Compound, Space group, Theory, ΔE(VB1–VB2) [eV]
Ca2OsO6, P4_2/mnm, r2SCAN meta-GGA, 0.09
ZnSnO3 (zinc metastannate), Pnma, r2SCAN meta-GGA, 0.00
K2TeBr6 (potassium hexabromotellurate), P4/mnc, r2SCAN+rVV10, 0.00
Ca3NbAs3O, Pnma, r2SCAN meta-GGA, 0.00
CsNa3Hg4F12, Im-3, r2SCAN meta-GGA, 0.00
Rb3SrCd2Cl9, P-3m1, r2SCAN+rVV10, 0.00
Sr2Zn3O5, Immm, r2SCAN meta-GGA, 0.50
Ba2Lu(BO3)2Cl, P21/m, r2SCAN meta-GGA, 0.03
YAgSnS3, Pnma, r2SCAN meta-GGA, 0.00
CsLi2TlCl6, Cm, r2SCAN+rVV10, 0.06
Fr2TiS3, Cmcm, r2SCAN+rVV10, 0.00
Ag3Sc(PO4)2, C2/m, r2SCAN meta-GGA, 0.38
Li4PtHfO6, C2, r2SCAN meta-GGA, 0.22
Na6HgF8, Fm-3m, r2SCAN meta-GGA, 0.00
Pb2(BO3)Br, P321, r2SCAN meta-GGA, 0.61
BaSr5Te6, C2/m, r2SCAN+rVV10, 0.00